GGA-PBEsol run on BaMgAu2Ga (No. 119), Cd_{Au} center, 1 in every 10 substituted finished: DOS within ~0.4 eV of E_F = 0.552 states/eV per atom
WC run on Hf2Ge (No. 140) (remark: doubtful) finished: DOS within ~0.4 eV of E_F = 0.423 states/eV per atom
vdW-DF-C09 run on La4Pd2Sn5 (No. 12) finished: DOS within ~0.4 eV of E_F = 0.535 states/eV per atom
HSE06 run on CaMg2Pt (Pnma) finished: DOS within ~0.4 eV of E_F = 0.408 states/eV per atom
r2SCAN-L run on AgAl5 (P4/mmm), Ga substituting for Al (site 1 of 3), 1 in 20 finished: DOS within ~0.4 eV of E_F = 0.365 states/eV per atom
GGA-PBEsol run on Ta4SiSe8 (No. 216), Sb_{Si} center, 1 in every 4 substituted finished: DOS within ~0.4 eV of E_F = 0.548 states/eV per atom
GGA-PBEsol run on Ta (P63/mmc) finished: DOS within ~0.4 eV of E_F = 0.718 states/eV per atom
GGA-PBEsol run on Fe3Co2Ni5 (No. 10) finished: DOS within ~0.4 eV of E_F = 0.926 states/eV per atom, spin polarization ratio near the Fermi energy = -54.38 %, highest spin magnetic moment among all atomic sites = 2.596 Bohr magnetons
r²SCAN run on HfTaGe (No. 62) finished: DOS within ~0.4 eV of E_F = 0.444 states/eV per atom
r²SCAN run on Ba2AgIn7 (P-4m2), neutral In vacancy (site 3 of 5), 30-atom cell finished: DOS within ~0.4 eV of E_F = 0.376 states/eV per atom
r2SCAN+SOC run on LaPdSn (No. 157), neutral Pd_{Sn} center, 27-atom simulation cell finished: DOS within ~0.4 eV of E_F = 0.459 states/eV per atom
GGA-PBEsol run on TaW3 (No. 123), Nb_{W} center (next to 8 W), 1 in every 24 substituted finished: DOS within ~0.4 eV of E_F = 0.417 states/eV per atom
r2SCAN+rVV10 run on MgSc2Pd3 (No. 123), neutral V_{Pd} center (next to 6 Pd and 8 Sc), 24-atom simulation cell finished: DOS within ~0.4 eV of E_F = 0.553 states/eV per atom
GGA-PBEsol run on Ta5MoN6 (No. 174), neutral V_{N} center, 36-atom simulation cell finished: DOS within ~0.4 eV of E_F = 0.275 states/eV per atom
SG4 run on Ca3Au9Sn2 (C2/m), neutral Au-on-Sn antisite, 28-atom cell finished: DOS within ~0.4 eV of E_F = 0.360 states/eV per atom
LDA run on Mo2PtAl9 (R3), neutral Mo vacancy (next to 12 Al), 48-atom cell finished: DOS within ~0.4 eV of E_F = 0.451 states/eV per atom
HSE06 run on Pd7Cu (Fm-3m), Co substituting for Cu, 1 in 4 (remark: doubtful) finished: DOS within ~0.4 eV of E_F = 0.537 states/eV per atom, total spin moment m_s of the cell = 14.3 Bohr magnetons
r²SCAN run on Ti2MoCo9 (No. 160), neutral V_{Co} center (site 2 of 3), 36-atom simulation cell finished: DOS within ~0.4 eV of E_F = 0.795 states/eV per atom, spin polarization ratio near the Fermi energy = -56.37 %, total spin moment m_s of the cell = 19.16 Bohr magnetons, highest spin magnetic moment among all atomic sites = 1.486 Bohr magnetons
rev-vdW-DF2 run on TaMo2ReSe8 (No. 25), In_{Mo} center (site 2 of 2), 1 in every 4 substituted finished: DOS within ~0.4 eV of E_F = 0.526 states/eV per atom, total spin moment m_s of the cell = 0.001 Bohr magnetons, highest spin magnetic moment among all atomic sites = 0.000 Bohr magnetons
vdW-DF2 run on Nb5Te4 (No. 87) finished: DOS within ~0.4 eV of E_F = 0.668 states/eV per atom
r²SCAN run on Sc4Sb2AsTe (No. 10), Ga_{Sc} center (next to 2 As, 3 Sb and 1 Te), 1 in every 16 substituted finished: DOS within ~0.4 eV of E_F = 0.271 states/eV per atom
GGA-PBEsol run on Ta3B4 (No. 71), Pd_{Ta} center (7-fold site), 1 in every 15 substituted finished: DOS within ~0.4 eV of E_F = 0.261 states/eV per atom
r²SCAN run on Hf3Au5 (P4/mmm) finished: DOS within ~0.4 eV of E_F = 0.486 states/eV per atom
WC run on HfPd2P2 (No. 164), neutral V_{Pd} center, 30-atom simulation cell finished: DOS within ~0.4 eV of E_F = 0.554 states/eV per atom
mBEEF run on V3Cr2W3 (No. 69) finished: DOS within ~0.4 eV of E_F = 0.746 states/eV per atom
HSE06 run on hexagonal TiB2 finished: DOS within ~0.4 eV of E_F = 0.109 states/eV per atom
LDA run on Ag9In4 (No. 215) finished: DOS within ~0.4 eV of E_F = 0.229 states/eV per atom
SG4 run on Pd10ZnAg (C2/m) finished: DOS within ~0.4 eV of E_F = 1.269 states/eV per atom, alloy formation enthalpy from the C2/m parent compounds Pd5Zn and Pd5Ag = -3.096 meV/atom
r²SCAN run on Rh3CuAl2 (P4/mmm), Ga substituting for Al, 1 in 8 finished: DOS within ~0.4 eV of E_F = 0.544 states/eV per atom
LDA run on Ti4AgC3 (P63/mmc) finished: DOS within ~0.4 eV of E_F = 0.477 states/eV per atom
r²SCAN run on Fe2NiZnN (No. 123), Mn_{Ni} center, Mn doping level: 16.7% finished: DOS within ~0.4 eV of E_F = 0.492 states/eV per atom, spin polarization ratio near the Fermi energy = -58.57 %, total spin moment m_s of the cell = 33.57 Bohr magnetons, highest spin magnetic moment among all atomic sites = 3.210 Bohr magnetons
OFR2 run on Sr2NbO4 (No. 139), neutral V_{O} center (next to 1 Nb), 35-atom simulation cell finished: DOS within ~0.4 eV of E_F = 0.312 states/eV per atom